DFT results

compound & space group & system & method & remark & result \\
\hline
ZnPbAs$_2$ & I$\bar{4}$2d & at 2 GPa & r2SCAN+rVV10 & - & density of states within about 0.2 eV of the Fermi level 0.023 states/eV per atom \\
Zr$_2$PdNiCu$_2$In$_2$ & P$\bar{4}$m2 & - & DFT (PBEsol) & - & density of states within about 0.2 eV of the Fermi level 0.418 states/eV per atom; shear modulus (Hill average) 51.59 GPa; Young's modulus (Hill average) 138.4 GPa; elastic constant C11 231.7 GPa; elastic constant C12 76.02 GPa; elastic constant C13 129.2 GPa \\
Ca$_3$Cd$_2$Se$_4$Te & Cm & - & DFT (PBEsol) & - & formation energy -1.32 eV per atom \\
RbTaF$_6$ & Fm$\bar{3}$m & +2% uniaxial strain along [111] & DFT (PBEsol) & doubtful: two programs disagree under PBEsol & lowest optical phonon at the zone centre (negative if imaginary) 19.84 cm⁻¹ \\
Sc$_2$ZrIn & P4/mmm & - & PET-OMAD-S (machine-learned potential) & doubtful: it relaxed to a cell whose proportions differ from the given one's by over 8% & elastic constant C44 55.15 GPa; Poisson's ratio (Hill average) 0.303; longitudinal speed of sound in a polycrystal 4.367 km/s; transverse speed of sound in a polycrystal 2.321 km/s; elastic Debye temperature 274.6 K \\
Zn$_4$Te$_3$O & P$\bar{4}$3m & - & HSE06 hybrid DFT & doubtful & computed smallest direct gap 0.575 eV \\
Ta$_2$VGeSi$_5$ & C2 & - & r2SCAN meta-GGA & - & mean distance from the V site to its 10 nearest neighbours 2.656 Å \\
SrHfO3 & Cmcm & - & optB88-vdW & - & volume 13.7 Å³ per atom \\
Sr$_2$SH$_2$ & I4/mmm & - & DFT-LDA & - & mean electron effective mass 0.46 electron masses \\
Ga$_3$AlP$_4$ & P$\bar{4}$m2 & -1.5% biaxial strain in the (001) plane & HSE06 hybrid DFT & - & computed band gap 2.15 eV \\
TaPd$_2$Ni & P4/mmm & - & r2SCAN meta-GGA & - & density of states within about 0.2 eV of the Fermi level 1.165 states/eV per atom; mean Fermi velocity 2.160 10⁵ m/s; spin polarisation near the Fermi level 49.35 %; largest spin moment on one atom 0.350 μB \\
KNaAsH & P3m1 & - & r2SCAN meta-GGA & - & density 2.321 g/cm³; mean distance to the nearest neighbour 2.260 Å; lattice constant a 5.085 Å; lattice constant c 4.410 Å; mean distance from the As site to its first shell of neighbours 1.543 Å \\
Mg$_2$ZnO$_3$ & I4/mmm & -0.8% uniaxial strain along [001] & r2SCAN meta-GGA & - & energy relative to the unstrained cell 0.494 meV/atom; uniaxial stress, positive in tension -1.986 GPa \\
YPt$_3$P & P4mm & -3% biaxial strain in the (001) plane, other dimensions held & HSEsol & - & computed band gap 0.00 eV \\
Cs$_3$RbBr$_3$I & Amm2 & - & HSE06 hybrid DFT & - & computed band gap 5.01 eV \\
In$_2$Al$_2$AsSb$_3$ & Pmm2 & - & DFT-LDA & doubtful & mean electron effective mass 0.04 electron masses \\